DFT results

When gaseous GaMeBr2 (name: dibromo(methyl)gallium) is calculated with PBE0-D3(BJ)//ωB97X-D3(BJ), the vertical ionisation energy (VIE) is 10.10 eV.
When gaseous SiMe(NEt2) (name: (diethylamido)(methyl)silicon) is calculated with CCSD(T)//ωB97X-D3(BJ) (remark: not checked against measurements), the vertical ionisation energy (VIE) is 7.90 eV and the adiabatic IE is 7.46 eV.
We ran r2SCAN-D4//ωB97X-D3(BJ) on gaseous Sn(OAc) (name: (acetato)tin) (remark: not checked against measurements) and found that its vertical ionisation energy (VIE) is 6.80 eV, its adiabatic IE is 6.67 eV, its vertical electron affinity (VEA) is 0.49 eV, its adiabatic electron affinity including structural rearrangement of the anion is 0.87 eV and its vertical detachment energy of the rearranged anion is 1.55 eV.
We ran ωB97M-V//ωB97X-D3(BJ) on gaseous POCl3 (name: phosphoryl chloride) (remark: not checked against measurements) and found that its vertical ionisation energy (VIE) is 11.75 eV, its adiabatic IE is 11.00 eV, its adiabatic electron affinity (AEA) is 1.63 eV and its first VDE of the corresponding monoanion is 3.53 eV.
We ran B2GP-PLYP-D3(BJ)//ωB97X-D3(BJ) on gaseous TaMeCl3 (name: trichloro(methyl)tantalum) (remark: not checked against measurements) and found that its vertical ionisation energy (VIE) is 7.16 eV, its adiabatic IE is 6.71 eV and its vertical electron affinity (VEA) is 1.04 eV.
When gaseous CH2FBr (name: bromofluoromethane) is calculated with PBE0-D3(BJ)//ωB97X-D3(BJ), the vertical ionisation energy (VIE) is 10.81 eV and the adiabatic IE is 10.66 eV.
We ran PBE0-D3(BJ)//ωB97X-D3(BJ) on gaseous HfH2F (name: fluorodihydridohafnium) (remark: not checked against measurements; a structure keeps a stray imaginary mode) and found that its vertical ionisation energy (VIE) is 8.04 eV, its adiabatic IE is 7.46 eV, its vertical electron affinity (VEA) is 0.54 eV and its adiabatic electron affinity (AEA) is 0.56 eV.
When gaseous NiCpF (name: (cyclopentadienyl)fluoronickel) is calculated with ωB97M-V//ωB97X-D3(BJ) (remark: not checked against measurements; spin-contaminated), the vertical ionisation energy (VIE) is 9.02 eV and the adiabatic IE is 8.74 eV.
When gaseous YCl2(NCO) (name: dichloro(isocyanato)yttrium) is calculated with PBE0-D3(BJ)//ωB97X-D3(BJ) (remark: not checked against measurements), the vertical ionisation energy (VIE) is 10.56 eV, the adiabatic IE is 10.14 eV, the vertical electron affinity (VEA) is 1.48 eV, the adiabatic electron affinity (AEA) is 1.58 eV and the first VDE of the corresponding monoanion is 1.81 eV.
We ran PBE0-D3(BJ)//ωB97X-D3(BJ) on gaseous Ru(acac)(cod) (name: (acetylacetonato)(1,5-cyclooctadiene)ruthenium) (remark: not checked against measurements) and found that its vertical ionisation energy (VIE) is 6.61 eV, its adiabatic IE is 6.36 eV, its vertical electron affinity (VEA) is 0.88 eV, its adiabatic electron affinity (AEA) is 1.02 eV and its first VDE of the corresponding monoanion is 1.08 eV.
We ran PBE0-D3(BJ)//ωB97X-D3(BJ) on gaseous AlMe(OH) (name: hydroxo(methyl)aluminium) (remark: not checked against measurements) and found that its vertical ionisation energy (VIE) is 7.52 eV, its adiabatic IE is 6.68 eV, its vertical electron affinity (VEA) is 0.71 eV, its adiabatic electron affinity (AEA) is 0.95 eV and its first VDE of the corresponding monoanion is 1.17 eV.
When gaseous SbO2Cl (name: chlorodioxoantimony) is calculated with CCSD(T)//ωB97X-D3(BJ) (remark: not checked against measurements), the vertical ionisation energy (VIE) is 11.53 eV, the adiabatic IE is 11.01 eV, the vertical electron affinity (VEA) is 1.86 eV, the adiabatic electron affinity (AEA) is 3.29 eV and the first VDE of the corresponding monoanion is 4.29 eV.
We ran PBE0-D3(BJ)//ωB97X-D3(BJ) on gaseous ZrF(NH2) (name: amidofluorozirconium) (remark: not checked against measurements; a ground state's spin is unsure) and found that its vertical ionisation energy (VIE) is 6.72 eV, its adiabatic IE is 6.49 eV, its vertical electron affinity (VEA) is 0.61 eV and its adiabatic electron affinity (AEA) is 0.65 eV.
When gaseous AlCl3 (name: aluminium trichloride) is calculated with CCSD(T)//ωB97X-D3(BJ), the vertical ionisation energy (VIE) is 12.07 eV and the adiabatic IE is 11.54 eV.
When gaseous MnS2 (name: manganese disulfide) is calculated with r2SCAN-D4//ωB97X-D3(BJ) (remark: not checked against measurements), the vertical ionisation energy (VIE) is 9.05 eV, the adiabatic ionization energy (rearranged cation) is 8.45 eV, the vertical electron affinity (VEA) is 3.13 eV, the adiabatic electron affinity (AEA) is 3.15 eV and the first VDE of the corresponding monoanion is 3.08 eV.
When gaseous PtF3 (name: platinum trifluoride) is calculated with r2SCAN-D4//ωB97X-D3(BJ) (remark: not checked against measurements), the vertical ionisation energy (VIE) is 11.36 eV, the vertical electron affinity (VEA) is 3.14 eV, the adiabatic electron affinity (AEA) is 3.45 eV and the first VDE of the corresponding monoanion is 3.73 eV.
When gaseous BMe2(CH2tBu) (name: dimethyl(neopentyl)borane) is calculated with ωB97M-V//ωB97X-D3(BJ), the vertical ionisation energy (VIE) is 10.04 eV and the adiabatic IE is 9.07 eV.
When gaseous TiOBr (name: bromooxotitanium) is calculated with B2GP-PLYP-D3(BJ)//ωB97X-D3(BJ) (remark: not checked against measurements), the vertical ionisation energy (VIE) is 8.19 eV, the adiabatic IE is 7.73 eV, the vertical electron affinity (VEA) is 1.36 eV, the adiabatic electron affinity (AEA) is 1.49 eV and the first VDE of the corresponding monoanion is 1.54 eV.
When gaseous SiH2=NH (name: silanimine) is calculated with ωB97M-V//ωB97X-D3(BJ), the vertical ionisation energy (VIE) is 9.88 eV, the adiabatic IE is 9.10 eV and the adiabatic electron affinity (AEA) is 0.37 eV.
When gaseous SnMe(NH2)2 (name: diamido(methyl)tin) is calculated with ωB97M-V//ωB97X-D3(BJ) (remark: not checked against measurements), the vertical ionisation energy (VIE) is 7.23 eV, the adiabatic IE is 6.28 eV, the vertical electron affinity (VEA) is 1.11 eV, the adiabatic electron affinity (AEA) is 1.81 eV and the first VDE of the corresponding monoanion is 2.50 eV.
When gaseous ReCl (name: rhenium monochloride) is calculated with PBE0-D3(BJ)//ωB97X-D3(BJ) (remark: not checked against measurements; includes a large, rough spin-orbit shift; a ground state's spin is unsure), the vertical ionisation energy (VIE) is 7.77 eV, the adiabatic IE is 7.75 eV, the vertical electron affinity (VEA) is 1.33 eV and the adiabatic electron affinity (AEA) is 1.55 eV.
When gaseous Sb(OMe)3 (name: trimethoxoantimony) is calculated with CCSD(T)//ωB97X-D3(BJ) (remark: not checked against measurements), the vertical ionisation energy (VIE) is 9.91 eV, the adiabatic IE is 9.30 eV, the adiabatic electron affinity (AEA) is 0.16 eV and the first VDE of the corresponding monoanion is 1.95 eV.
When gaseous Co(SiCl3)(CO)2 (name: dicarbonyl(trichlorosilyl)cobalt) is calculated with B2GP-PLYP-D3(BJ)//ωB97X-D3(BJ) (remark: not checked against measurements; a ground state's spin is unsure), the vertical ionisation energy (VIE) is 8.38 eV.
We ran ωB97M-V//ωB97X-D3(BJ) on gaseous Ti(OiPr)2 (name: diisopropoxotitanium) (remark: not checked against measurements) and found that its vertical ionisation energy (VIE) is 6.37 eV, its adiabatic IE is 6.15 eV, its vertical electron affinity (VEA) is 0.54 eV, its adiabatic electron affinity (AEA) is 0.64 eV and its first VDE of the corresponding monoanion is 0.65 eV.
We ran r2SCAN-D4//ωB97X-D3(BJ) on gaseous SF6 (name: sulfur hexafluoride) (remark: not checked against measurements) and found that its vertical ionisation energy (VIE) is 14.18 eV, its IP_ad (cation is a complex of weakly interacting fragments) is 13.92 eV and its first VDE of the corresponding monoanion is 3.59 eV.
When gaseous CoMe2 (name: dimethylcobalt) is calculated with B2GP-PLYP-D3(BJ)//ωB97X-D3(BJ) (remark: not checked against measurements; not a one-electron transition, so may not be a spectrum's first strong band), the vertical ionisation energy (VIE) is 8.65 eV.
We ran ωB97M-V//ωB97X-D3(BJ) on gaseous GeH2(NHMe2) (name: (dimethylamine)dihydridogermanium) (remark: not checked against measurements) and found that its vertical ionisation energy (VIE) is 7.71 eV, its adiabatic IE is 7.09 eV, its adiabatic electron affinity (anion is a weakly bound complex of fragments) is 0.17 eV and its E(neutral) − E(anion) at the optimised anion geometry (weakly bound fragments) is 1.30 eV.
We ran r2SCAN-D4//ωB97X-D3(BJ) on gaseous AlCl2(Me-amd) (name: dichloro(N,N'-dimethylacetamidinato)aluminium) (remark: not checked against measurements) and found that its vertical ionisation energy (VIE) is 8.38 eV and its adiabatic IE is 8.07 eV.
We ran CCSD(T)//ωB97X-D3(BJ) on gaseous SiCl3(NSi2H6) (name: trichloro(disilylamino)silane) (remark: not checked against measurements) and found that its vertical ionisation energy (VIE) is 10.35 eV, its adiabatic IE is 9.65 eV, its adiabatic electron affinity (AEA) is 0.44 eV and its first VDE of the corresponding monoanion is 2.79 eV.
We ran r2SCAN-D4//ωB97X-D3(BJ) on gaseous Hf(OMe)4(CO) (name: carbonyltetramethoxohafnium) (remark: not checked against measurements) and found that its vertical ionisation energy (VIE) is 8.46 eV, its adiabatic IE is 8.32 eV, its adiabatic electron affinity (AEA) is 0.69 eV and its first VDE of the corresponding monoanion is 1.73 eV.
When gaseous CH3CHF (name: 1-fluoroethyl radical) is calculated with B2GP-PLYP-D3(BJ)//ωB97X-D3(BJ) (remark: not checked against measurements), the vertical ionisation energy (VIE) is 8.55 eV and the first VDE of the corresponding monoanion is 0.78 eV.
When gaseous SnH3Cl (name: chlorotrihydridotin) is calculated with CCSD(T)//ωB97X-D3(BJ) (remark: not checked against measurements), the vertical ionisation energy (VIE) is 11.14 eV, the adiabatic IE is 10.74 eV, the adiabatic electron affinity (AEA) is 0.50 eV and the first VDE of the corresponding monoanion is 2.12 eV.